trigonal CsKNbF6 in P-31c
functional: r²SCAN
magnetisation: 0.058 T